With r2SCAN, we obtain for (100) cleavage of AlP [F-43m] (cleaved between atomic layers 1.37 Å apart, one surface Al-terminated and the other P-terminated) (remark: not checked against measurements) a maximum traction under rigid separation of 35.0 GPa and a separation δ at maximum traction of 0.76 Å.
Calculations on cleavage on the (11-22) plane of AlN [P63mc] (wurtzite structure, a corrugated cut whose sides interlock by 0.31 Å, with Al outermost on one side and N on the other) with r2SCAN+rVV10 on r2SCAN geometries (remark: not checked against measurements; this cut was chosen for its relaxed work, and a flat one may break fewer bonds) yield an ideal cleavage strength (rigid separation, estimated at the opening where the r2SCAN stress peaks) of 60.8 GPa.